[r²SCAN+rVV10] Ru(EtCp)2 adsorbed on fluorinated β-Ga2O3(010), with 2.9 terminal F and 8.7 bridging F per nm², coverage 0.73 × 10¹⁴ cm⁻², molecular state (remark: the surface is metastable, as it has a lower form; a bond of the surface opens): shortest adsorbate–surface Ru–Ga distance = 2.61 Å, largest change in Ru-C bond length on adsorption = 0.051 Å, maximum adsorption-induced C–C bond length change = -0.015 Å